Simulation summary

Crystal, Symmetry, Functional, Enthalpy of formation [eV per atom]
Y2Se3, P21/m, PET-OMAD-S (machine-learned potential), -1.9